First-principles data

Crystal & Symmetry & System & experiment & Functional & Magnetic moment [μB per atom] \\
\hline
Mn$_2$CoNi & Pmmm & under biaxial strain of +2.25% in the (100) plane & - & WC & 0.27 \\
FeSi & P2$_1$3 & using the OsSi cell parameters & unstrained FeSi (phase not stated): saturation moment per atom = 0.1 μB (5 K, disordered alloy, per Fe atom, magnetisation measurements) & rSCAN & 0.84 \\
Sr$_4$MoFe$_3$O$_{12}$ & P4/mmm & uniaxial [100] strain of +3%, laterally clamped & - & PBEsol & 0.53 \\
AuMnSb & I$\bar{4}$m2 & - & - & SCAN & 0.00 \\